{"compound": "zincblende cadmium telluride", "space_group": "F-43m, no. 216", "system": "-2% biaxial strain parallel to (111)", "method": "Stillinger-Weber (force field)", "total energy per atom referenced to zero strain [meV/atom]": 7.117, "half-trace of the in-plane stress tensor (compression negative) [GPa]": -1.714}
{"compound": "SiGe3O8", "space_group": "P-4, no. 81", "system": "-2.4% biaxial strain parallel to (001)", "method": "PBEsol", "total energy per atom referenced to zero strain [meV/atom]": 1.935, "half-trace of the in-plane stress tensor (compression negative) [GPa]": -0.814}
{"compound": "Rh2O3(II)-type indium oxide", "system": "ε_[010] = -0.75%, uniaxial", "method": "PBEsol", "total energy per atom referenced to zero strain [meV/atom]": 0.430, "uniaxial stress (tension positive) [GPa]": -1.483}
{"compound": "Ca2Hf3O8", "space_group": "C2/m, no. 12", "system": "strained +0.75% in shear between [100] and [010]", "method": "MACE-MPA-0 (machine-learned potential)", "total energy per atom referenced to zero strain [meV/atom]": 0.077, "shearing stress [GPa]": 0.229}
{"compound": "Sb3AlNAs3", "space_group": "Cm, no. 8", "system": "+1.5% biaxial strain parallel to (001)", "method": "r2SCAN", "remark": "doubtful: it relaxed to a cell whose proportions differ from the given one's by over 8%", "total energy per atom referenced to zero strain [meV/atom]": 2.229, "half-trace of the in-plane stress tensor (compression negative) [GPa]": 0.876}
{"compound": "tetragonal scheelite BiVO4", "space_group": "I41/a", "system": "-1.5% biaxial strain in the (110) plane", "method": "r2SCAN", "total energy per atom referenced to zero strain [meV/atom]": 3.937, "half-trace of the in-plane stress tensor (compression negative) [GPa]": -3.339}
{"compound": "β-tungsten", "system": "ε_[110] = +0.5%, uniaxial", "method": "GFN1-xTB (tight binding)", "total energy per atom referenced to zero strain [meV/atom]": 0.159, "uniaxial stress (tension positive) [GPa]": 0.571}
{"compound": "gallium telluride", "space_group": "R-3m, no. 166", "system": "uniaxial strain ∥ [11-20]: +1.5%, transverse dimensions constant", "method": "r2SCAN+D3(BJ)", "total energy per atom referenced to zero strain [meV/atom]": 1.591, "uniaxial stress (tension positive) [GPa]": 1.099}
{"compound": "MgAl2O4 spinel", "space_group": "Fd-3m", "system": "-1% uniaxial strain along [110]", "method": "PBEsol", "total energy per atom referenced to zero strain [meV/atom]": 0.794, "uniaxial stress (tension positive) [GPa]": -2.687}
{"compound": "NiPtAg2O4", "space_group": "P2/m, no. 10", "system": "uniaxial strain ∥ [010]: +3%, transverse dimensions constant", "method": "r2SCAN", "total energy per atom referenced to zero strain [meV/atom]": 9.265, "uniaxial stress (tension positive) [GPa]": 7.530}
{"compound": "SrCaIr4Ge4", "space_group": "Cmmm", "system": "+1.5% biaxial strain in the (001) plane", "method": "PET-OMat-S (machine-learned potential)", "total energy per atom referenced to zero strain [meV/atom]": 5.338, "half-trace of the in-plane stress tensor (compression negative) [GPa]": 2.900}
{"compound": "FeCo2AlC", "space_group": "P4/mmm, no. 123", "system": "-2% biaxial strain parallel to (100)", "method": "HSE06", "remark": "doubtful: the reference from which the result counts may be unsound", "total energy per atom referenced to zero strain [meV/atom]": -11.25, "half-trace of the in-plane stress tensor (compression negative) [GPa]": -12.27}
{"compound": "Ba2SrLa3Ca6", "space_group": "I4mm, no. 107", "system": "-1.5% biaxial strain parallel to (110)", "method": "CHGNet 0.3.0 (machine-learned potential)", "total energy per atom referenced to zero strain [meV/atom]": 0.671, "half-trace of the in-plane stress tensor (compression negative) [GPa]": -0.154}
{"compound": "Ca2SSe", "space_group": "R-3m", "system": "+0.75% uniaxial strain along [0001]", "method": "r2SCAN", "total energy per atom referenced to zero strain [meV/atom]": 0.318, "uniaxial stress (tension positive) [GPa]": 0.616}
{"compound": "CdSiN2", "space_group": "I-42d, no. 122", "system": "+2.4% biaxial strain parallel to (001)", "method": "PET-MAD-S 1.6+D3(BJ) (machine-learned potential)", "total energy per atom referenced to zero strain [meV/atom]": 9.033, "half-trace of the in-plane stress tensor (compression negative) [GPa]": 5.009}
{"compound": "α-mercury sulfide", "system": "+2% biaxial strain parallel to (0001)", "method": "PET-OMAD-S+D3(BJ) (machine-learned potential)", "total energy per atom referenced to zero strain [meV/atom]": 2.438, "half-trace of the in-plane stress tensor (compression negative) [GPa]": 0.881}
{"compound": "Ag10InSn", "space_group": "C2/m, no. 12", "system": "+3% biaxial strain parallel to (001)", "method": "PET-OMat-S (machine-learned potential)", "total energy per atom referenced to zero strain [meV/atom]": 2.833, "half-trace of the in-plane stress tensor (compression negative) [GPa]": 0.641}
{"compound": "GaAlB2Sb4", "space_group": "Pmm2", "system": "+3% biaxial strain in the (001) plane", "method": "r2SCAN", "total energy per atom referenced to zero strain [meV/atom]": 16.24, "half-trace of the in-plane stress tensor (compression negative) [GPa]": 3.539}
{"compound": "In3GaP2As2", "space_group": "Amm2, no. 38", "system": "strained +3.38% in shear between [100] and [010]", "method": "LDA", "total energy per atom referenced to zero strain [meV/atom]": 2.010, "shearing stress [GPa]": 0.755}
{"compound": "Ba2CaWO6", "space_group": "C2/m", "system": "-2% uniaxial strain along [001]", "method": "LDA", "total energy per atom referenced to zero strain [meV/atom]": 3.231, "uniaxial stress (tension positive) [GPa]": -3.518}
{"compound": "Zn5S3SeTe", "space_group": "R3m, no. 160", "system": "(10-10) plane strained biaxially by +3%, remaining dimensions unchanged", "method": "r2SCAN", "total energy per atom referenced to zero strain [meV/atom]": 18.52, "half-trace of the in-plane stress tensor (compression negative) [GPa]": 4.225}
{"compound": "Pb3S2Se", "space_group": "C2/c", "system": "-1.6% biaxial strain in the (001) plane", "method": "LDA", "total energy per atom referenced to zero strain [meV/atom]": 2.781, "half-trace of the in-plane stress tensor (compression negative) [GPa]": -1.138}
{"compound": "Ge4RuP4", "space_group": "P1, no. 1", "system": "+3% biaxial strain parallel to (001)", "method": "vdW-DF3-opt2", "total energy per atom referenced to zero strain [meV/atom]": 20.17, "half-trace of the in-plane stress tensor (compression negative) [GPa]": 5.702}
{"compound": "scheelite-type barium molybdate", "system": "uniaxial strain ∥ [100]: +2.4%, transverse dimensions constant", "method": "SevenNet-0 (machine-learned potential)", "total energy per atom referenced to zero strain [meV/atom]": 2.450, "uniaxial stress (tension positive) [GPa]": 1.832}
{"compound": "Cu2SiS3", "space_group": "Imm2", "system": "-2.25% biaxial strain in the (010) plane", "method": "LDA", "total energy per atom referenced to zero strain [meV/atom]": 10.05, "half-trace of the in-plane stress tensor (compression negative) [GPa]": -4.184}
{"compound": "Ca3Cd2Cu2As4", "space_group": "P-3m1, no. 164", "system": "-0.75% biaxial strain parallel to (11-20)", "method": "PET-MAD-S 1.6+D3(BJ) (machine-learned potential)", "total energy per atom referenced to zero strain [meV/atom]": 0.902, "half-trace of the in-plane stress tensor (compression negative) [GPa]": -0.927}
{"compound": "BaCu2GeS3Se", "space_group": "P1, no. 1", "system": "-1% biaxial strain parallel to (100)", "method": "r2SCAN", "total energy per atom referenced to zero strain [meV/atom]": 1.245, "half-trace of the in-plane stress tensor (compression negative) [GPa]": -0.872}
{"compound": "monoclinic gallium(III) selenide", "system": "(001) plane strained biaxially by +1.6%, remaining dimensions unchanged", "method": "PET-OMAD-S+D3(BJ) (machine-learned potential)", "total energy per atom referenced to zero strain [meV/atom]": 3.301, "half-trace of the in-plane stress tensor (compression negative) [GPa]": 1.380}
{"compound": "Ga2Sb", "space_group": "P63/mmc, no. 194", "system": "uniaxial strain ∥ [0001]: +2.4%, transverse dimensions constant", "method": "r2SCAN", "remark": "doubtful", "total energy per atom referenced to zero strain [meV/atom]": 2.943}
{"compound": "silica", "space_group": "Ibam, no. 72", "system": "-2.4% biaxial strain parallel to (010)", "method": "non-SCC DFTB (tight binding)", "total energy per atom referenced to zero strain [meV/atom]": 3.765, "half-trace of the in-plane stress tensor (compression negative) [GPa]": -1.957}
{"compound": "ilmenite cadmium metastannate", "space_group": "R-3, no. 148", "system": "-2.4% biaxial strain parallel to (10-10)", "method": "PBEsol", "total energy per atom referenced to zero strain [meV/atom]": 9.651, "half-trace of the in-plane stress tensor (compression negative) [GPa]": -5.022}
{"compound": "Mg3ZnO4", "space_group": "C2/m, no. 12", "system": "(100) plane strained biaxially by +1.5%, remaining dimensions unchanged", "method": "r2SCAN", "total energy per atom referenced to zero strain [meV/atom]": 5.412, "half-trace of the in-plane stress tensor (compression negative) [GPa]": 6.240}